Simulation summary

| compound | symmetry | case | theory | result |
|---|---|---|---|---|
| Ag8Cu | P-3m1 | - | optPBE-vdW | density of states within about 0.4 eV of the Fermi level 0.262 states/eV per atom |
| RuRh2Co | P4/mmm | (110) surface, 7.5 Å film | PBEsol | magnetic moment 0.4 μB/atom |
| Y2RuNi | Fm-3m | neutral Ru vacancy, 32-atom cell, from the pure elements | PBEsol | formation energy 0.7 eV |
| Ti2CAs(11-20) surface | No. 166 | 7.9 Å slab | LDA | density of states within about 0.2 eV of the Fermi level 0.405 states/eV per atom |